Computed values

Q: What does r2SCAN ΔSCF on r2SCAN+rVV10 geometries give for a C atom (bonded to 3 H and Si; C-Si 1.85 Å; one of 2 alike) of intact adsorbed SiMe3(NMe2) on (2×2) adatom and rest-atom reconstruction of bare Si(111) (surface coverage 0.65 nm⁻²) (remark: its lab check passed, but had no case like this; the real surface's full reconstruction is left out)?
A: The core-level C 1s binding energy (from the vacuum level of the adsorbate-free surface, calibrated to one measured line) is 289.80 eV.

Q: What does DFT-r2SCAN give for a silver-on-aluminum substitution in alpha-Al2O3 (total magnetization (μB): 0 for q = +2, 1 for q = +1) (remark: this method missed its lab check)?
A: The transition level above valence band (+2/+1) is 0.32 eV and the transition level below conduction band (+2/+1) is 6.83 eV.

Task: estimate the rev-vdW-DF2 result for O at a subsurface interstitial site of Pd(111) (O coverage 15.1 atoms/nm² (9 per cell), most weakly bound atom at its most stable subsurface site within 2.15 Å of the surface, the rest staying adsorbed) (remark: this method missed its lab check on pure metals; a host atom moved far off its site; metastable, as a structure with a displaced host atom lies over 1 eV lower; reference state: metastable, as a structure with a displaced host atom lies over 1 eV lower).
Answer: energy relative to O on the surface -0.89 eV

Q: What does binary-encounter-Bethe (BEB) theory on G0W0 levels//ωB97X-D3(BJ) give for gaseous AlCl(NiPr2) (name: chloro(diisopropylamido)aluminium) (remark: not checked against measurements)?
A: The total electron-impact ionization cross section at 10 eV is 0.523 Å², the total electron-impact ionization cross section at 12 eV is 1.27 Å², the total electron-impact ionization cross section at 15 eV is 4.16 Å², the total electron-impact ionization cross section at 20 eV is 10.4 Å², the total electron-impact ionization cross section at 30 eV is 19.0 Å² and the total electron-impact ionization cross section at 50 eV is 25.6 Å².